Simulation summary

Y3Ni2Zn in P4/mmm, (101) face, t_film = 9.7 Å by DFT (r2SCAN) → D(E) averaged from about 0.2 eV below to about 0.2 eV above EF 0.681 states/eV per atom
Pt3Pd2Cu in P-3m1, (10-10) surface, 4.7 Å film by DFT (r2SCAN) → D(E) averaged from about 0.2 eV below to about 0.2 eV above EF 1.495 states/eV per atom
Fe2Pd8Sb in C2/m, (100) face, t_film = 13.3 Å by hybrid DFT (HSE06) → D(E) averaged from about 0.2 eV below to about 0.2 eV above EF 0.311 states/eV per atom, electron spin polarization in an energy window around EF -20.24 %, maximum local spin moment 3.788 Bohr magnetons
WPd3, (100) surface slab, approximately 9 Å in thickness, {0001}-oriented with respect to the parent hexagonal axes by DFT (LDA) → D(E) averaged from about 0.2 eV below to about 0.2 eV above EF 0.841 states/eV per atom